Computed values

FeSeS (Pmn21) / vdW-DF-C09 / conduction-band effective mass: 1.41 m_e